At the PBE0-D3(BJ) on r2SCAN+rVV10 geometries level, the reaction Y-O + NH3 → Y-NH2 + H-O of one molecule with one Y-O bond in amorphous Y2O3 (at one 2.33 Å bond picked for a low product, with the attacked Y bonded to 7 O, and the leaving O to 4 Y at angles of 103°, 132° and 139° to the bond) (remark: barely checked against measurements; a learned potential made the glass; other bonds change too; probably about 0.2 eV too low, to judge by coupled cluster on molecules; the search is unsure in glasses with a metal; includes a lasting rearrangement of the glass) shows a barrier height ΔE‡ relative to the infinitely separated molecule and glass of 0.38 eV.
According to DD-PBE0 on HSE06 geometries, the Ga-Y pair (Ga_Al–Y_Al) in sapphire (Al2O3) (charge -1, spin 1/2, about C1 symmetry, nucleus: O with 3 Al at 1.84 to 1.94 Å and 1 Ga at 1.94 Å, 1.94 Å from the atom with the most spin) (remark: this charge is never the stable one) has an isotropic ¹⁷O hyperfine constant A_iso of -124 MHz, a ¹⁷O dipolar hyperfine coupling T (A∥ = a_iso + 2T) of -12.0 MHz, a ¹⁷O C_Q of 1.85 MHz and a Voronoi atomic spin population ρ of 0.079 electrons.